Au$_4$Si (I$\bar{4}$2m), (110) surface plane, slab thickness = 8.0 Å / HSE / DOS near E$_F$ (about ±0.2 eV) 0.090 states/eV per atom
Y$_2$Sc$_4$InN$_7$ (Imm2), neutral Sc-site vacancy (site 2 of 4), simulation box of 28 atoms / MS1 (remark: doubtful: the moment doesn't fit the electron count, so bands are partly filled on this k-mesh) / cell spin magnetic moment 2.764 Bohr magnetons / largest single-site spin moment (m$_{max}$) 0.385 Bohr magnetons
Sr2Ag2Ge (C2/c) / GGA-PBEsol / lowest zone-center optical phonon frequency (negative if imaginary) 62.05 cm^-1
RuAl$_2$ (Fddd), (010) surface plane, slab thickness = 8.0 Å / r²SCAN+rVV10 (remark: doubtful: it includes the strain energy of another functional's geometry) / surface formation energy 2.8 J/m^2
HMnCl$_3$, In replacing Mn in a sheet, sublattice concentration 1/6 / r²SCAN (remark: not the ground state) / cell spin magnetic moment 26 Bohr magnetons / largest single-site spin moment (m$_{max}$) 4.559 Bohr magnetons
Ba$_2$Pd$_6$AuB (R$\bar{3}$m) / GGA-PBEsol / DOS near E$_F$ (about ±0.4 eV) 0.268 states/eV per atom
GaAl$_4$PSb$_4$ (Cm), neutral Al-on-Sb antisite (next to 3 Al and 1 Ga), supercell size: 30 atoms, reference: pure elements / SevenNet-l3i5 (machine-learned potential) / formation energy 1.4 eV
VW$_2$B$_2$ (P4/mbm) / DFT-LDA / DOS near E$_F$ (about ±0.4 eV) 0.471 states/eV per atom
In$_5$GaSb$_6$ (P1), neutral In-site vacancy (site 1 of 3), supercell size: 36 atoms, reference: pure elements / r²SCAN (remark: doubtful) / formation energy 2.6 eV
rhombohedral double perovskite Ba$_2$BiTaO$_6$, Ir replacing Ta, sublattice concentration 1/4 / DFT-LDA (remark: doubtful: it includes the strain energy of another functional's geometry) / substitution energy 8.6 eV
TaNi2P2, (11-20) film, about 15 Å thick (on the ordered crystal's own axes), with Pt for the outermost Ni / HSE / WF 5.0 eV
Ca$_3$Zn$_2$Cd$_2$ (Immm) / optB88-vdW / DOS near E$_F$ (about ±0.4 eV) 0.660 states/eV per atom / excess enthalpy over a mechanical mixture of Immm Ca$_3$Zn$_4$ and Immm Ca$_3$Cd$_4$ -2.620 meV/atom
MgCo$_4$Sn$_6$ (I$\bar{4}$2m), (001) surface plane, slab thickness = 9.3 Å / r²SCAN / WF 4.7 eV
α-diplatinum silicide, Zr replacing Pt, sublattice concentration 1/16 / GGA-PBEsol / DOS near E$_F$ (about ±0.4 eV) 0.429 states/eV per atom
Ba$_3$Rh$_2$O$_7$ (I4/mmm), neutral Rh-site vacancy, simulation box of 24 atoms / GGA-PBEsol / DOS near E$_F$ (about ±0.4 eV) 0.642 states/eV per atom / spin polarization near E$_F$ -1.97 % / cell spin magnetic moment 4.124 Bohr magnetons / largest single-site spin moment (m$_{max}$) 0.970 Bohr magnetons
BaMgBiF (P4/nmm), Ag replacing Mg, sublattice concentration 1/8 / GGA-PBEsol / largest single-site spin moment (m$_{max}$) 0.096 Bohr magnetons
AgBC4N4 (P-43m), Te substituting for Ag, 1 in 4 / r²SCAN / cell spin magnetic moment 1 Bohr magnetons / largest single-site spin moment (m$_{max}$) 0.300 Bohr magnetons
MgS (magnesium sulfide) (P4$_2$/mnm), (100) surface plane, slab thickness = 10.2 Å / revTPSS / E$_{vac}$ − E$_{VBM}$ 6.7 eV
HfTiN$_2$ (P6$_3$/mmc), neutral Hf-on-Ti antisite, simulation box of 32 atoms / GGA-PBEsol / DOS near E$_F$ (about ±0.4 eV) 0.150 states/eV per atom
Pb$_5$Sn$_2$S$_7$ (P$\bar{1}$), (001) surface plane, slab thickness = 9.2 Å / r²SCAN (remark: doubtful: it includes the strain energy of another functional's geometry) / surface formation energy 0.2 J/m^2
Fe$_2$PdAl$_2$B$_2$ (Cmmm), (100) surface plane, slab thickness = 7.2 Å / r²SCAN / surface formation energy 2.5 J/m^2
ZrP2O6F2, neutral O vacancy in a sheet, 33-atom cell / HSE / calculated max. energy gap near E$_F$ 5.049 eV / calculated energy of the lowest unoccupied state relative to the highest occupied state 5.049 eV
FeCo3Ga2 (P4/mmm), (101) surface, 8.1 Å film / r²SCAN (remark: doubtful) / spin polarization near E$_F$ -11.40 %
Mg$_3$ZnGe$_2$O$_8$ (R$\bar{3}$m) / rigid-ion Morse (force field) / volume per atom 10 Å^3/atom
RbAgHgSe$_2$ (C2/m) / SevenNet-0 (machine-learned potential) (remark: doubtful: it relaxed to a cell whose proportions differ from the given one's by over 8%; without LO-TO splitting) / highest Γ-point phonon frequency 171 cm^-1
Li4Ca3Si2N6 (C2/m), neutral Ca vacancy (12-fold site), 30-atom cell / HSE / calculated max. energy gap near E$_F$ 2.704 eV / cell spin magnetic moment 2 Bohr magnetons / largest single-site spin moment (m$_{max}$) 0.235 Bohr magnetons
CoAlCl$_6$, neutral Co-site vacancy in a sheet, simulation box of 32 atoms / GGA-PBEsol / WF 7.2 eV
Sr$_4$Zn$_2$AlSi$_5$ (P$\bar{6}$m2), neutral Sr self-interstitial, supercell size: 36 atoms, reference: pure elements / PET-MAD-S 1.6 (machine-learned potential) / formation energy 2.4 eV
La$_2$Cu$_2$Al$_3$Ga$_3$ (C2) / r²SCAN / density 6.007 g/cm^3 / mean nearest-neighbor separation 2.590 Å / lattice parameter along the a axis 6.004 Å / unit cell dimension b 10.65 Å / lattice constant c 6.007 Å / conventional unit cell angle β 90.08 °
L21 Co$_2$MnGa, (110) surface plane, slab thickness = 6.0 Å / GGA-PBEsol / DOS near E$_F$ (about ±0.2 eV) 0.975 states/eV per atom / spin polarization near E$_F$ 3.05 % / largest single-site spin moment (m$_{max}$) 3.082 Bohr magnetons
Ti$_3$Co (Imm2) / GGA-PBEsol / lattice parameter along the a axis 2.854 Å / unit cell dimension b 8.754 Å / lattice constant c 4.752 Å / density 5.665 g/cm^3 / mean nearest-neighbor separation 2.414 Å / shortest interatomic distance d$_{min}$ 2.394 Å
InGa$_4$P$_2$Sb$_3$ (R3m), neutral Sb-site vacancy (site 1 of 3), simulation box of 30 atoms / HISS / DOS near E$_F$ (about ±0.4 eV) 0.134 states/eV per atom